W2Mo2SSe7 in P3m1, +1.5% biaxial strain in the (0001) plane, other dimensions held / rev-vdW-DF2 / hole effective mass m$_h$* harmonically averaged over directions 1.088 m₀ / strain energy 6.102 meV per atom / average in-plane stress (tensile positive) 3.262 GPa
CuGaBr$_4$ in #82 / r2SCAN-L (remark: doubtful: it relaxed to a cell whose proportions differ from the given one's by over 8%) / hole effective mass m$_h$* harmonically averaged over directions 2.668 m₀
InGaSSe in #31, (001)-plane biaxial strain: -1% / PBEsol (remark: doubtful: it relaxed to a cell whose proportions differ from the given one's by over 8%) / hole effective mass m$_h$* harmonically averaged over directions 0.347 m₀ / strain energy 1.239 meV per atom / average in-plane stress (tensile positive) -0.713 GPa
InAl3As2P2 in P3m1, -1.5% uniaxial strain along [11-20] / PBEsol / hole effective mass m$_h$* harmonically averaged over directions 0.301 m₀ / strain energy 1.756 meV per atom / uniaxial tensile stress (negative in compression) -1.600 GPa
Sr2HfZrF12 in C222, on the lattice of Ba2HfZrF12 / r2SCAN (remark: doubtful) / hole effective mass m$_h$* harmonically averaged over directions 3.107 m₀
LaGeTe$_3$ in #162 / MGGAC / hole effective mass m$_h$* harmonically averaged over directions 0.753 m₀
K$_2$Ga$_2$As$_3$ in #14, uniaxial ε_[100] = +2.25%, ε$_⊥$ = 0 / PBEsol / hole effective mass m$_h$* harmonically averaged over directions 0.354 m₀ / strain energy 2.747 meV per atom / uniaxial tensile stress (negative in compression) 1.496 GPa
ordered Al$_{0.5}$Ga$_{0.5}$Se in #8 / rVV10 / hole effective mass m$_h$* harmonically averaged over directions 0.244 m₀
C$_2$H$_6$O$_6$ in #14, P = 3 GPa / optPBE-vdW (remark: doubtful) / hole effective mass m$_h$* harmonically averaged over directions 1.620 m₀
CF2OS in P21/c / r2SCAN+D3(BJ) (remark: doubtful) / hole effective mass m$_h$* harmonically averaged over directions 3.462 m₀
Cu$_3$TaS$_3$Te in #160 / rev-vdW-DF2 / hole effective mass m$_h$* harmonically averaged over directions 0.636 m₀
MgPbZnSe$_3$ in #186, P = 6 GPa / r2SCAN / hole effective mass m$_h$* harmonically averaged over directions 0.532 m₀
SiH$_3$Cl in #36 / HSE12 (remark: doubtful) / hole effective mass m$_h$* harmonically averaged over directions 1.713 m₀
C2H5O3Re in P21/c, at 1.5 GPa / r2SCAN+D3(BJ) (remark: doubtful) / hole effective mass m$_h$* harmonically averaged over directions 5.686 m₀
LiHfRhGe in #216 / r2SCAN / hole effective mass m$_h$* harmonically averaged over directions 0.547 m₀ / shear modulus (VRH average) 69.80 GPa / aggregate Young's modulus Y (VRH) 181.7 GPa / elastic stiffness coefficient c$_{11}$ 204.1 GPa / elastic stiffness coefficient c$_{12}$ 126.8 GPa
MgK$_2$SiTeSe$_3$ in #8 / r2SCAN (remark: doubtful) / hole effective mass m$_h$* harmonically averaged over directions 0.793 m₀